First-principles data

absorbed moisture (a single H2O, molecular or as two -OH groups) in low-density amorphous InGaZnO4 at 5.53 g/cc, mean over sites beside voids | DD-PBE0 (remark: a learned potential made the glass; not checked against measurements, and a related check on crystals missed) | energy of the hydroxyl pair with respect to the undissociated molecule: -0.39 eV
one extra H2O molecule (intact or dissociated into two OH groups) in amorphous In-Ga-Zn-O (In:Ga:Zn = 1:1:4), at a site beside a void where it rests at charge 0 as two hydroxyls, with O bonded to In at 2.12 Å, In at 2.23 Å, and O bonded to Zn at 1.97 Å, In at 2.20 Å, Zn at 2.43 Å | HSE06 (remark: a learned potential made the glass; not checked against measurements, and a related check on crystals missed; one site in one model; includes a lasting rearrangement of the glass) | energy of the hydroxyl pair with respect to the undissociated molecule: -0.57 eV
one extra H2O molecule (intact or dissociated into two OH groups) in amorphous In-Ga-Zn-O (In:Ga:Zn = 5:1:6), mean over sites beside voids | HISS (remark: a learned potential made the glass; not checked against measurements, and a related check on crystals missed) | energy of the hydroxyl pair with respect to the undissociated molecule: -0.63 eV
one added water molecule (whole or as two hydroxyls) in amorphous In-Zn oxide (In:Zn = 1:1), at a site beside a void where it rests at charge 0 as two hydroxyls, with O bonded to Zn at 1.99 Å, Zn at 2.10 Å, In at 2.30 Å, and O bonded to In at 2.15 Å, In at 2.23 Å | HISS (remark: a learned potential made the glass; not checked against measurements, and a related check on crystals missed; one site in one model) | energy of the hydroxyl pair with respect to the undissociated molecule: -0.48 eV
one extra H2O molecule (intact or dissociated into two OH groups) in amorphous In-Ga-Zn-O (In:Ga:Zn = 3:2:1), at a site beside a void where it rests at charge 0 as two hydroxyls, with O bonded to Ga at 1.96 Å, In at 2.11 Å, and O bonded to Ga at 2.01 Å, Zn at 2.15 Å, In at 2.28 Å | r2SCAN (remark: a learned potential made the glass; not checked against measurements, and a related check on crystals missed; one site in one model) | energy of the hydroxyl pair with respect to the undissociated molecule: -0.85 eV
one added water molecule (whole or as two hydroxyls) in amorphous In-Ga oxide (In:Ga = 2:1), at a site beside a void where it rests at charge 0 as two hydroxyls, with O bonded to In at 2.16 Å, In at 2.20 Å, In at 2.46 Å, and O bonded to Ga at 2.07 Å, Ga at 2.09 Å, In at 2.38 Å | r2SCAN (remark: a learned potential made the glass; not checked against measurements, and a related check on crystals missed; one site in one model) | energy of the hydroxyl pair with respect to the undissociated molecule: -0.82 eV
one added water molecule (whole or as two hydroxyls) in amorphous In-Ga-Zn oxide (In:Ga:Zn = 3:1:1), at a site beside a void where it rests at charge 0 as two hydroxyls, with O bonded to In at 2.20 Å, In at 2.21 Å, In at 2.42 Å, and O bonded to Ga at 1.88 Å, In at 2.16 Å | HISS (remark: a learned potential made the glass; not checked against measurements, and a related check on crystals missed; one site in one model) | energy of the hydroxyl pair with respect to the undissociated molecule: -1.17 eV
one added water molecule (whole or as two hydroxyls) in amorphous In-Ga-Zn oxide (In:Ga:Zn = 2:3:1), at a site beside a void where it rests at charge 0 as two hydroxyls, with O bonded to Ga at 2.08 Å, In at 2.20 Å, In at 2.36 Å, and O bonded to In at 2.11 Å, In at 2.22 Å | HSE06 (remark: a learned potential made the glass; not checked against measurements, and a related check on crystals missed; one site in one model) | energy of the hydroxyl pair with respect to the undissociated molecule: -0.49 eV
one added water molecule (whole or as two hydroxyls) in amorphous In-Zn oxide (In:Zn = 1:2), at a site beside a void where it rests at charge 0 as two hydroxyls, with O bonded to Zn at 1.96 Å, Zn at 1.99 Å, In at 2.21 Å, and O bonded to Zn at 1.95 Å, Zn at 2.11 Å | DD-PBE0 (remark: a learned potential made the glass; not checked against measurements, and a related check on crystals missed; one site in one model) | energy of the hydroxyl pair with respect to the undissociated molecule: -0.13 eV
one added water molecule (whole or as two hydroxyls) in amorphous Ga-Zn oxide (Ga:Zn = 1:1), at a site beside a void where it rests at charge 0 as two hydroxyls, with O bonded to Ga at 2.01 Å, Zn at 2.10 Å, Ga at 2.14 Å, and O bonded to Ga at 2.01 Å, Zn at 2.04 Å | HSE06 (remark: a learned potential made the glass; not checked against measurements, and a related check on crystals missed; one site in one model) | energy of the hydroxyl pair with respect to the undissociated molecule: -0.22 eV
one added water molecule (whole or as two hydroxyls) in amorphous Ga-Zn oxide (Ga:Zn = 1:5), at a site beside a void where it rests at charge 0 as two hydroxyls, with O bonded to Zn at 1.95 Å, Zn at 1.96 Å, and O bonded to Zn at 2.02 Å, Ga at 2.05 Å, Zn at 2.06 Å | DD-PBE0 (remark: a learned potential made the glass; not checked against measurements, and a related check on crystals missed; one site in one model) | energy of the hydroxyl pair with respect to the undissociated molecule: -1.20 eV
one added water molecule (whole or as two hydroxyls) in amorphous In-Ga-Zn oxide (In:Ga:Zn = 1:3:2), at a site beside a void where it rests at charge 0 as two hydroxyls, with O bonded to Ga at 1.86 Å, Zn at 1.94 Å, and O bonded to Ga at 1.87 Å | HSE06 (relaxed in HSE06) (remark: a learned potential made the glass; not checked against measurements, and a related check on crystals missed; one site in one model) | energy of the hydroxyl pair with respect to the undissociated molecule: -0.46 eV